DFT results

Compound & Space group & System & Theory & Remark & Surface energy σ [J m-2] \\
\hline
(100) Bi$_3$Sb$_2$Te$_2$ surface & C2/m, No. 12 & 7.2 Å thick & r²SCAN & - & 0.20 \\
(11-20) ZnCr$_2$C surface & R-3m, No. 166 & 4.2 Å thick & r²SCAN & - & 1.88 \\
Ca4LaSe5 & I4/mmm & (110) surface, 8.9 Å film & HSE06 & doubtful: it includes the strain energy of another functional's geometry & 0.42 \\
(110) IrCs$_3$H$_6$ surface & Fm-3m, No. 225 & 9.5 Å thick & LDA & doubtful: it includes the strain energy of another functional's geometry & 0.38 \\
NiCu3 & I4/mmm & (100) surface, 8.9 Å film & HSE06 & doubtful: it includes the strain energy of another functional's geometry & 1.65 \\
BaPd2Ga & P63/mmc & (10-10) surface, 11.4 Å film & HISS & doubtful: it includes the strain energy of another functional's geometry & 1.01 \\
(11-20) zinc oxide surface & R3m, No. 160 & 4.8 Å thick & PET-MAD-S 1.6 (machine-learned potential) & - & 1.21 \\
VPd2NiGe2 & P-4m2 & (001) surface, 13.3 Å film & MACE-MPA-0 (machine-learned potential) & - & 0.87 \\
Sn2Si3C4Ge & Imm2 & (010) surface, 3.4 Å film & r²SCAN & - & 0.78 \\
(100) dinickel silicide surface & P4/nmm, No. 129 & 8.5 Å thick & HSE03 & doubtful: it includes the strain energy of another functional's geometry & 1.95 \\
(010) cobalt phosphosulfide surface & P2$_1$/c, No. 14 & 13.4 Å thick & r2SCAN+rVV10 & - & 1.83 \\
(001) KTO surface & C2/c, No. 15 & 10.5 Å thick & GGA-PBEsol & - & 0.61 \\